Simulation summary

When PbSiGe6 in I-4 is calculated with HSE06 hybrid DFT (remark: doubtful), the calculated bandgap is 0.2 eV.

When rhombohedral ordered AlAs0.5Sb0.5 in #166 is calculated with DFT (PBEsol), the θD from the mean sound velocity is 322.3 K.

When tetragonal Li4ZrS4 in #121 is calculated with optB88-vdW, the calculated bandgap is 2.8 eV.

When In2AlBi3 in Cm is calculated with DFT-LDA, the ΔEf is 0.1 eV atom⁻¹.

We ran r2SCAN+rVV10 on trigonal Al4N3P in #156 and found that its DOS within ~0.2 eV of EF is 0.036 states/eV per atom.

We ran rVV10 on orthorhombic B4P3N in #44 (under biaxial strain of +3% in the (010) plane) (remark: without LO-TO splitting) and found that its highest phonon wavenumber at q = 0 (without LO–TO splitting) is 985 cm⁻¹.

We ran DFT-LDA on tetragonal YPt5Te in #123 and found that its DOS within ~0.2 eV of EF is 0.453 states/eV per atom.

When monoclinic Sr2CdB2O6 in #12 is calculated with HISS, the electron effective mass is 0.47 m0.